Simulation summary

* amorphous InGaZnO4 cooled from the melt at 3 K/ps, O atom (of a hydroxyl; neighbours Ga at 1.97 Å (which has 4 O), In at 2.19 Å (6 O); H at 0.969 Å; 0.97 Å from the defect) at interstitial H (charge -1; as a hydroxyl; nearest metals Ga at 2.4 Å, Ga at 2.5 Å, Zn at 2.5 Å, Ga at 2.8 Å and In at 2.8 Å): HSE06 ΔSCF on r2SCAN geometries (remark: a learned potential made the glass; the structure isn't a minimum in HSE06; metals trap two of the electrons, and in HSE06 such forms are almost never as stable as charge +1; includes a lasting rearrangement of the glass; without the cell's charged background, about 0.2 eV higher per unit of positive charge) O 1s core-level binding energy shift relative to the O average in the defect-free film 0.93 eV